Calculated properties

Crystal; Space group; Theory; Remark; Result
Fe₂V₂O₇; C2/m, No. 12; HSE; -; calculated band gap 1.33 eV
ScVRh₂Sb₂; Pmn2₁, No. 31; r²SCAN shifted to the HSE06 gap; -; "refractive index at 589 nm (along a) 5.47; refractive index at 589 nm (along b) 5.35; refractive index at 589 nm (along c) 5.42"
Rb2UAs2Se6; C2/m; r²SCAN+rVV10; -; volume 32.7 Å³ per atom
La₄AsS₃; I4/mmm, No. 139; r²SCAN+rVV10; metallic, and in good metals electrons carry most of the heat; "bulk over shear modulus 1.84; longitudinal sound speed 5.00 km/s; transverse sound speed 2.81 km/s; mean sound speed 3.12 km/s; Debye temperature 313 K; minimum lattice thermal conductivity 0.67 W/(m K)"